Simulation summary

PBEsol on HSE06 geometries gives cadmium substituting for gallium adjacent to the hydrogen interstitial in gallium monophosphide (S = 1/2 center, net charge -1, symmetry ~C3v) (remark: this charge is never the stable one) a total spin population on the Cd atoms of 0.14 electrons, a total spin population on the Ga atoms of 0.29 electrons, a total spin population on the H atoms of 0.15 electrons and a total spin population on the P atoms of 0.42 electrons. PBEsol on HSE06 geometries predicts that Cd on Ga's site next to Mn on Ga's site in wurtzite GaN (P63mc) (charge 0, spin 3/2, about Cs symmetry) has a total spin population on the Cd atoms of 0.00 electrons, a total spin population on the Ga atoms of 0.14 electrons, a total spin population on the Mn atoms of 2.69 electrons and a total spin population on the N atoms of 0.17 electrons. HSE06 predicts that Cd on Mg's site in MgO (Fm-3m) (charge +1, spin 1/2, about D2h symmetry) has a total spin population on the Cd atoms of 0.12 electrons, a total spin population on the Mg atoms of -0.01 electrons and a total spin population on the O atoms of 0.89 electrons.